monoclinic HfO2 (P21/c), Ca on Hf's site next to a vacancy of O, on the O site with 3 Hf neighbours at a mean 2.08 Å, net spin 1 μB at charge -1 and 0 μB at charge -2, in a metastable form at charge -2
functional: HSE06
remark: such barriers missed their lab check, and real ones can be far lower
classical e⁻ capture barrier (CCD curve crossing, q_initial = -1): 0.01 eV
Marcus activation energy for electron capture by the defect in charge state -1: 0.01 eV

bare TiSi2 (001) substrate (C54 phase), surface Ti atom (bonded to 7 Si, and to N of the adsorbate; 0.1 Å below the adsorbate-free surface's top heavy atom) beside intact adsorbed NH, surface coverage 0.64 nm⁻²
functional: r2SCAN ΔSCF on r2SCAN+rVV10 geometries
remark: its lab check passed, but had no case like this; the thin slab distorts; the surface is metastable, as it has a lower form; its calibration, in a metal, may not carry over
BE(Ti 2p3/2) relative to the Fermi edge with single-line experimental calibration: 453.74 eV

amorphous phase of In-Ga-Zn-O with 1:1:4 cation stoichiometry, O atom (neighbours Zn at 1.94 Å (which has 4 O), Zn at 1.98 Å (4 O), Zn at 2.01 Å (4 O), Zn at 2.17 Å (5 O); 2.06 Å from the defect) at an O vacancy (charge +2; the missing O was bonded to 4 Zn; nearest metals Zn at 1.9 Å, Zn at 2.0 Å, Zn at 2.2 Å, Zn at 2.5 Å and Zn at 3.4 Å)
functional: r2SCAN with a full core hole
remark: such values missed their lab check; a learned potential made the glass; includes a lasting rearrangement of the glass
chemical shift of the O K absorption edge onset vs. the same atom with the defect absent: -0.82 eV
O K-edge XAS spectral centroid relative to that of the same atom in the absence of the defect: 0.19 eV

RuAl (Pm-3m), H-O pair (interstitial H and interstitial O), CsCl type structure, 108-site supercell, 3.12 Å apart, sharing no host neighbours, H beside 2 Ru and 2 Al, O beside 2 Al and 3 Ru
functional: r2SCAN
remark: not checked against measurements
binding energy Eb (positive values indicate an attractive interaction): -0.093 eV

amorphous In-Ga oxide (In:Ga = 3:1), O atom (bonded to 2 In and 2 Ga; 3.93 Å from the defect) at an O vacancy holding one H (charge +1; as H on metal; the missing O was bonded to 3 In and 1 Ga; nearest metals Ga at 2.0 Å, In at 2.1 Å, In at 2.2 Å, In at 2.4 Å and In at 3.6 Å)
functional: r2SCAN
remark: not checked against measurements; a learned potential made the glass; without the cell's charged background, about 0.2 eV higher per unit of positive charge; with the core hole its sign may differ
O 1s binding energy shift in the initial-state approximation, relative to the O mean in the pristine film: -0.23 eV
initial-state O 1s core-level binding energy shift relative to the same atom in the defect-free structure: 0.14 eV

the reaction Al(Me-amd)(C2H5)2* → Al(Me-amd)(C2H5)* + C2H5* on Al/Cu-terminated η2-CuAl(001) (axes b < c < a), Me-amd: N,N'-dimethylacetamidinate
functional: r2SCAN+rVV10//rev-vdW-DF2
remark: this method puts whole depositions too far uphill
surface reaction energy ΔE, each adsorbate in its own cell: -0.99 eV

rhombohedral ZnInGaO4 (indium gallium zinc oxide) (R3m), Ag dopant on an In site (Ag_In), ordered structure, neutral defect, 2 unpaired electrons, directionally averaged
functional: HSE06 (partly with r2SCAN force constants) + T-matrix and Boltzmann transport
remark: the same calculation in r2SCAN missed its lab check; leaves out scattering by the defect's spin or reorientation; the change in the bonds probably reaches beyond the atoms calculated; the real, disordered material conducts heat much less well
lattice contribution to the thermal conductivity at 300 K with 1 × 10¹⁷ defects per cm³: 24.6 W m-1 K-1
phonon thermal conductivity at 300 K and a defect density of 1 × 10¹⁸ cm⁻³: 24.6 W m-1 K-1
300 K lattice thermal conductivity at a defect density of 1E19 cm-3: 24.5 W m-1 K-1
lattice contribution to the thermal conductivity at 300 K with 1 × 10²⁰ defects per cm³: 23.3 W m-1 K-1
lattice part of the thermal conductivity at 300 K with 1 × 10²¹ defects per cm³: 18.1 W m-1 K-1

gas-phase reaction InCl2F + HCl → InCl3 + HF
functional: ωB97X-D3(BJ)
r(In–Cl) for the bond formed in the first product: 2.28 Å
Mayer bond order between the newly bonded In and Cl atoms in the first product: 1.06
Hirshfeld partial charge on the In atom of the first product: 0.67 e
H-F distance (new bond, second product): 0.93 Å
Mayer bond order between the newly bonded H and F atoms in the second product: 0.97

glassy CaMgSi2O6, reaction Mg-O + NH3 → Mg-NH2 + H-O of one molecule with one Mg-O bond, a 1.97-Å bond chosen so that the product is low in energy, with 4 O on the attacked Mg and 1 Si plus 2 Mg on the leaving O at 112° and 125° to the bond
functional: PBE0-D3(BJ) on r2SCAN+rVV10 geometries
remark: barely checked against measurements; a learned potential made the glass; other bonds change too; probably about 0.2 eV too low, to judge by coupled cluster on molecules; the search is unsure in glasses with a metal; includes the molecule's move from another atom, where it may react more easily; the attacked bond doesn't fully break
transition-state energy above the molecule's lowest state beside the bond: 1.52 eV

an extra La atom in silicon-rich hydrogenated amorphous silicon nitride (SiN:H) with 13% H, charge +2, mean over cells' lowest sites
functional: r2SCAN
remark: this method missed its lab check; the glass is a bond-switching model; charge or spin leaves the guest in some cells
dNN of La: 2.52 Å

zinc blende GaN co-doped with 8.33% Be and 8.33% Si on the cation sites, fully relaxed, single Ga40Be4Si4N48 SQS
functional: r2SCAN+rVV10
cell volume normalized per cation site: 21.59 Å3

the gas-phase reaction Ru(C2H5)Cp(CO)2 + Si(NH2)4 → Ru(C2H5)(NH2)(CO)2 + Si(NH2)3(cyclo[CHCHCHCHCH]), second reactant: a molecular model of an amino group; surface modeled: silicon nitride
functional: PBE0-D3(BJ)//ωB97X-D3(BJ)
remark: not checked against measurements; another of the model's groups binds in the highest saddle, which may lie too low
enthalpy change at 298 K from the separated reactants to the singlet activated complex of step 1 of 2: 97.8 kJ mol⁻¹

trigonal Ni2Al3 (P-3m1), bound Ar–vacancy pair, with the vacancy on the Ni site,, Ar coordination: 6 Al + 1 Ni, off-lattice host Al
functional: r2SCAN+rVV10 on rescaled r2SCAN geometries
remark: not checked against measurements
interstitial Ar–vacancy binding energy without zero-point correction (positive = attractive): 1.45 eV
Ar–vacancy binding energy (relative to interstitial Ar, positive for attraction, with r2SCAN ZPE correction): 1.47 eV

hydroxylated anatase TiO2(001) slab with 4.7 terminally bound OH per nm² of surface, surface Ti atom (bonded to 6 O; 1.4 Å below the adsorbate-free surface's top heavy atom) beside intact adsorbed HfCl4, surface coverage 0.78 nm⁻²
functional: HSE06 ΔSCF on r2SCAN+rVV10 geometries
remark: its lab check passed, but had no case like this; the real surface's full reconstruction is left out; less sure for a transition metal in a compound
Ti 2p3/2 core-level shift with respect to the substrate line: -0.50 eV

aqueous oxidation of the Si-P bond of SiH2(OH)-PH2 (a cluster model of phosphorus-doped silicon) by ClO⁻, stepwise oxidative pathway, 1 M etchant, 3 added explicit waters
functional: ωB97M-V/C-PCM//B3LYP-D4
remark: this method missed its lab check; only the oxidant's O transfer was searched, and its Cl transfer may be much faster
ΔG‡ at 25 °C (maximum rise in G from the reactants or any prior minimum): 41.9 kJ mol⁻¹
log10 of the Eyring rate constant per bond (s⁻¹) at 25 °C and 1 M etchant: 5.4

zincite (zinc(II) oxide), S dopant on an O site paired with a Na dopant on a Zn site (S_O–Na_Zn), charge 0, spin 1/2, about C3v symmetry, nucleus: Zn with 3 O at 1.93 to 1.96 Å and 1 S at 2.28 Å, 2.28 Å from the atom with the most spin, mean of 3 alike
functional: DD-PBE0 on HSE06 geometries
remark: this charge is never the stable one
⁶⁷Zn electric quadrupole coupling e²qQ/h: 20.4 MHz
Voronoi spin population of the atom: 0.009 electrons

hafnon (hafnium orthosilicate), As interstitial defect (As_i)
functional: G0W0@r2SCAN + r2SCAN relaxation energies
remark: a lower state may be missing; a charge may not be stable; an unsure finite-size correction; the carriers may be the host's own; the host's gap may be too narrow; the carriers probably lie mostly on the host's atoms; not converged with the cell's size; not checked against measurements
(-3/-5) CTL above the VBM: 7.77 eV

carbon-depositing step CCC* → C2* + C* on mixed cobalt/silicon-terminated CoSi2(110)
functional: RPBE//rev-vdW-DF2
remark: not checked against measurements
surface reaction energy ΔE, each adsorbate in its own cell: 0.46 eV

wurtzite gallium(III) nitride (P63mc), Ge dopant on a Ga site paired with a Ca dopant on a Ga site (Ge_Ga–Ca_Ga), charge +1, spin 1/2, about C1 symmetry, nucleus: Ge with 4 N at 1.83 to 1.89 Å, part of the defect, 4.92 Å from the atom with the most spin
functional: r2SCAN on HSE06 geometries
⁷³Ge NQCC (eQV_zz/h): 15.2 MHz
Voronoi spin population of the atom: 0.000 electrons

FeAl (Pm-3m), in tension along [100], other stresses relaxed
functional: r2SCAN
remark: a lower, probably false magnetic state was set aside; run without spin, though a magnetic state lies lower at the highest stress; past the first instability in r2SCAN
transverse strain perpendicular to the loading direction and to [010] at 7.5% tensile strain: -2.3 %
transverse strain perpendicular to the loading direction and to [010] at 10% tensile strain: -3.0 %
transverse strain perpendicular to the loading direction and to [010] at 12.5% tensile strain: -3.6 %
transverse strain perpendicular to the loading direction and to [010] at 15% tensile strain: -4.2 %
transverse strain perpendicular to the loading direction and to [010] at 17.5% tensile strain: -4.8 %
transverse strain perpendicular to the loading direction and to [010] at 20% tensile strain: -5.7 %

HfO2/SiO2 bilayer on (001) silicon, O atom (bonded to 3 Hf at 2.01 to 2.21 Å; 0.3 Å from the defect's centre; 3.2 Å into the amorphous HfO2 from the SiO2/HfO2 interface nearest the channel's upper face) at an O vacancy (charge +2; 3.5 Å into the amorphous HfO2 from the SiO2/HfO2 interface nearest the channel's upper face) in a stack
functional: PBEsol ΔSCF on HSE06 geometries
remark: atoms' shifts narrowly missed their lab check; one small model of the interface; atoms move off their sites; the defect has rebonded away from its first site; a final state kept from drawing electrons into an empty level; without the defect, a final state kept from drawing electrons into an empty level
change in the same atom's O 1s binding energy on introducing the defect: 0.80 eV
O 1s chemical shift due to initial-state effects, relative to the same atom in the defect-free system: 0.71 eV
screening part of the defect-induced O 1s core-level shift (same atom, with vs. without the defect): 0.09 eV

LiF(100) slab, ligand transfer F* + HBr → Br* + HF, which hands Br to a top Li atom (originally bonded to 5 F), surface unit cell of 1.18 nm²
functional: RPBE//r2SCAN+rVV10
remark: r2SCAN+rVV10 missed its lab check on barriers; a lower path may exist; the saddle may be that of another motion
Ea from the adsorbed state: 0.62 eV
ETS − E_separated reactants: 0.62 eV
reverse reaction barrier with the products still adsorbed: 0.34 eV

solid Ru(C7H9O2)3 (C7H9O2 has SMILES CC(=O)C1=C([O-])CCC1), molecular solid, space group: P21/c, formula units per primitive cell: 4, packing: hypothetical, from the Al analog
functional: rev-vdW-DF2
remark: this method missed its lab check on differences between like compounds; this functional's sublimation energies depend on the pseudopotentials
E_sub (no ZPE or thermal corrections): 189.6 kJ mol⁻¹
heat of sublimation at 298 K (approximated as static energy − 2RT): 184.7 kJ mol⁻¹
crystal dissociation energy into unrelaxed monomers: 196.9 kJ mol⁻¹
conformational energy change from the in-crystal to the relaxed gas-phase geometry: -7.3 kJ mol⁻¹

4H-silicon carbide (P63mc), Ag dopant on a Si site (Ag_Si), 4H, charge state 0, S = 3/2, hexagonal Si site, approximately C_3v symmetry
functional: PBEsol on HSE06 geometries
sum of Ag atomic spin populations: 0.47 electrons
sum of C atomic spin populations: 2.23 electrons
sum of Si atomic spin populations: 0.29 electrons

the gas-phase abstraction Rh(EtCp)(cod) + OH → Rh(cyclo[C(CHCH3)CHCHCHCH])(cod) + H2O, cod: 1,5-cyclooctadiene
functional: transition-state theory with Eckart tunneling on ωB97M-V//ωB97X-D3(BJ)
remark: not checked against measurements; overstated, as the saddle lies below the reactants
log10 of the ratio of reaction rate to collision rate at 100 °C in the high-pressure limit: -0.9
log10 of the ratio of reaction rate to collision rate at 200 °C in the high-pressure limit: -1.5
log10 of the ratio of reaction rate to collision rate at 300 °C in the high-pressure limit: -1.9
log10 of the ratio of reaction rate to collision rate at 400 °C in the high-pressure limit: -2.1

isolated Zn adatom on monolayer-CH3-covered Si(111), one CH3 bonded to each top Si atom, unreacted with the surface
functional: PBEsol
remark: the same calculation in r2SCAN+rVV10 missed its lab check
energy required to remove the adatom from the surface to vacuum as a free atom: 0.04 eV

rock-salt magnesia, Hg dopant on a Mg site (Hg_Mg), total spin moment of 0 μB in the 0 charge state and 1 μB in the -1 charge state
functional: r2SCAN + one-dimensional multiphonon theory with HSE06 coupling
remark: near or past the s-wave limit, so it only shows fast capture; such values missed their lab check badly, and real capture can be far faster
electron trapping cross-section at 300 K, direct multiphonon mechanism, trap charge 0 before capture: 1.8e-13 cm²

Rh(111) surface carrying 4.0 adsorbed nitrogen atoms per nm², with no termination before adsorption, surface unit cell of 0.75 nm²
functional: r2SCAN+rVV10
remark: from a provisional projection; its electronic state is in doubt; r2SCAN+rVV10's magnetism here may be an artefact
initial-state average ICOHP of the back bonds to Rh left unbroken, for surface Rh that gains 1 added N neighbors: -1.27 eV
⟨ICOHP⟩ of intact Rh–Rh backbonds, after modification, surface Rh with 1 added N: -1.07 eV

cleavage reaction H2O2(a) → 2 OH(a) on the N(CH3)2-covered Mo(110) facet (4.5 N(CH3)2 per square nanometre), 1.12 nm² surface supercell
functional: RPBE//rev-vdW-DF2
remark: the layer rearranges into a higher form than its reference, and a lower one may exist; only an estimate, as no saddle converged; the reactant is unbound in this method, so this means little
activation energy (Ea) relative to the adsorbed reactant state: 0.12 eV

SiH3SiH2SiH2_ad on the NiSi(111) facet terminated by both Ni and Si in the presence of 7.8 preadsorbed nickel atoms per nm², 1.16 nm² surface supercell
functional: rev-vdW-DF2
remark: an adsorbate has partly split; an adsorbed state may be short-lived
shortest adsorbate-to-substrate Si–Ni bond distance: 2.24 Å
shortest adsorbate-to-substrate H–Ni bond distance: 1.59 Å
length of the longest Si-H bond within the adsorbed species: 1.72 Å
max. Si-Si bond length (adsorbate): 2.74 Å

glassy SnO2, one Ne atom, at one cell's bottleneck, in a ring of 5 Sn and 5 O atoms, centred 1.67 Å from the nearest atom of the undisturbed glass, closest contact Ne to O 2.22 Å
functional: transition-state theory on r2SCAN+rVV10
remark: not checked against measurements; a learned potential made the glass; uncertain by an order of magnitude or more; a real film may be far more permeable
log₁₀ gas permeability in mol·m/(m²·s·Pa), that cell, dilute limit, 25 °C: -44.5
log₁₀ gas permeability in mol·m/(m²·s·Pa), that cell, dilute limit, 200 °C: -33.3
log₁₀ gas permeability in mol·m/(m²·s·Pa), that cell, dilute limit, 400 °C: -27.6

bond scission in MoOCl* yielding MoO* + Cl* on Si-terminated Mo3Si(110) after adsorption of an additional 14.8 Si atoms nm⁻², 1.35 nm² surface supercell
functional: RPBE//rev-vdW-DF2
remark: the layer has a lower arrangement that the search missed; the surface itself rearranges
ETS(covered) − ETS(clean), both relative to the gas phase: -0.58 eV